rhombohedral Gd3BiSn4O14 (R-3m, No. 166) | r2SCAN | enthalpy of formation -2.51 eV atom⁻¹
orthorhombic ordered Ba0.5Ca2.5Ag (Immm, No. 71) | r2SCAN | enthalpy of formation -0.10 eV atom⁻¹
Ag2RuO4 (Pnma) | r2SCAN | enthalpy of formation -0.62 eV atom⁻¹
rhombohedral K6HgBr8 (R-3, No. 148) | r²SCAN+rVV10 | enthalpy of formation -1.66 eV atom⁻¹
tetragonal La2MgN2I2 (I4/mmm, No. 139) | r²SCAN+rVV10 | enthalpy of formation -1.59 eV atom⁻¹
rhombohedral ZrCo12B6 (R-3m, No. 166) | r2SCAN | enthalpy of formation -0.20 eV atom⁻¹
monoclinic Na3Y2ScSe6 (C2/m, No. 12) | r²SCAN+rVV10 | enthalpy of formation -1.94 eV atom⁻¹
monoclinic Fe9Ge (C2/m, No. 12) | r2SCAN | enthalpy of formation -0.05 eV atom⁻¹
tetragonal Nd2Hf2O5S2 (I4/mmm, No. 139) | r2SCAN | enthalpy of formation -3.40 eV atom⁻¹
orthorhombic La3IrAg2 (Cmmm, No. 65) | r2SCAN | enthalpy of formation -0.44 eV atom⁻¹
Zn2P2O7 (C2) | r2SCAN | enthalpy of formation -2.13 eV atom⁻¹ [measured: Zn2P2O7 (C2/c): formation enthalpy -600 kcal/mol (single crystal, 298.15 K)]
FeRh6Ir (Fm-3m) | r2SCAN | enthalpy of formation -0.08 eV atom⁻¹
Tl3PbBr5 (P212121) | r²SCAN+rVV10 | enthalpy of formation -1.00 eV atom⁻¹
trigonal ZrNb3Sn2C2 (P3m1, No. 156) | r2SCAN | enthalpy of formation -0.58 eV atom⁻¹
monoclinic CaTaBO5 (C2/c, No. 15) | r2SCAN | enthalpy of formation -3.04 eV atom⁻¹
BeFe2Br8 (P1) | r²SCAN+U+rVV10 | enthalpy of formation -0.73 eV atom⁻¹